Computed values

SiH₃CH₃/C54-TiSi₂(111) (Si termination, Ti precoverage 17.6 nm⁻²), 1.36 nm² cell
functional: rev-vdW-DF2
remark: the program warned about an electronic state; an adsorbed state may be short-lived; it may split as it lands
smallest bond length between Si of the adsorbate and Ti of the surface: 2.52 Å
smallest bond length between H of the adsorbate and Ti of the surface: 1.92 Å
longest C-H bond length in the adsorbate: 1.11 Å
r(C–Si) within the adsorbate: 1.91 Å
longest Si-H bond length in the adsorbate: 1.88 Å